The (001) surface of Fe4Ir3Al in P21/m was studied in RPBE (remark: on (001), C next to Fe and Ir, O to Al, Fe and Ir), where its E_ads(dissociated CO, adjacent fragments, RPBE) equals -0.23 eV.